First-principles data

formula; symmetry; functional; remark; net magnetization [μB per atom]; lab value
Li2MgGe; F-43m; PBE; -; 0.00; -
tetragonal Ag₂ZnSe₂; P4̄m2; r²SCAN+rVV10; -; 0.00; -
rhombohedral Mn₃Fe₂CrO₈; R3m; r²SCAN+U; the magnetic order is undecided; 0.93; -
Na3WCl6; P-31c; r2SCAN; -; 0.00; -
orthorhombic bismuth tungstate; Aea2; r²SCAN+D4; -; 0.00; -
monoclinic NdRuSi₂; P2₁/m; PBE; 4f moments left out; 0.00; -
BiAlIrO6; P-31c; r2SCAN; -; 0.00; -
Ti5Pt3C; P63/mcm; r2SCAN; -; 0.00; -
Sc4BeSi5; P4/m; r2SCAN; -; 0.00; -
cubic iron chromium sulfide; Fd3̄m; PBEsol; -; 0.29; saturation moment per atom = 0.214 μB (spinel)
monoclinic Li₂Mn₃O₂F₄; C2; r²SCAN+U; the magnetic order is undecided; 0.45; -
rhombohedral sodium trifluorostannate; R3c; HSE06+D3; -; 0.00; -
hexagonal cerium fluorocarbonate; P6̄2m; r2SCAN; -; 0.17; -
tetragonal YB₂Br; I4/mmm; PBE; -; 0.00; -
tetragonal NaRhF₆; I4̄m2; r2SCAN; -; 0.00; -
monoclinic SrTiGeO₅; Cc; r2SCAN; -; 0.00; -
orthorhombic Eu₂SiN₃H; Immm; HSE06; -; 0.00; -
NaLi2As; Pnma; r²SCAN+rVV10; -; 0.00; -
monoclinic OsI₂F₄; C2/m; r2SCAN; -; 0.29; -
monoclinic RuPSe; P2₁/c; r2SCAN; -; 0.00; -
tetragonal TlCuHg₂O₄; I4/m; rev-vdW-DF2; -; 0.00; -
orthorhombic MoMnSi; Cmcm; r2SCAN; -; 0.00; -
orthorhombic Ba₂Sb₂As; Fmmm; PBE; -; 0.00; -
tetragonal LiMn₂CuAs₂; P4/nmm; r2SCAN; -; 0.00; -